DFT (LDA) run on Zr3AlC2 MAX phase (space group P63/mmc), Y substituting for Zr (6-fold site), 1 in 18 finished: density of electronic states g(E) within roughly 0.4 eV on either side of the Fermi level = 0.344 states/eV per atom